* scrutinyite (lead(IV) oxide), (100)-oriented surface, slab thickness = 5.1 Å: PBE (remark: doubtful: it includes the strain energy of another functional's geometry) surface energy σ 1.19 J/m^2
* HfNb2VC4 (11-20) surface (R3m), slab thickness = 7.9 Å: PET-MAD-S 1.6 (machine-learned potential) surface energy σ 3.49 J/m^2
* Rb2ClI (110) surface (P4/mmm), slab thickness = 14.6 Å: r2SCAN+rVV10 (remark: doubtful: it includes the strain energy of another functional's geometry) surface energy σ 0.22 J/m^2
* lithium aluminum disulfide (11-20) surface (P3m1), slab thickness = 11.3 Å: PET-MAD-S 1.6 (machine-learned potential) surface energy σ 0.32 J/m^2
* MgO (Fm-3m), (110) surface, 10.5 Å film: PBE+D3(BJ) (remark: doubtful: it includes the strain energy of another functional's geometry) surface energy σ 2.67 J/m^2 [expt.: MgO (Fm-3m): mean surface energy 1 J/m² (298 K, in vacuum or inert gas)]
* beta-manganese dioxide (001) surface, slab thickness = 7.2 Å: SevenNet-0 (machine-learned potential) (remark: not the ground state) surface energy σ 1.64 J/m^2
* rock-salt TiN (Fm-3m), (001) surface, 8.5 Å film: PBEsol (remark: doubtful: it includes the strain energy of another functional's geometry) surface energy σ 1.60 J/m^2
* γ-Nb4N3 (I4/mmm), (100) surface, 4.4 Å film: PET-OMat-S (machine-learned potential) surface energy σ 1.39 J/m^2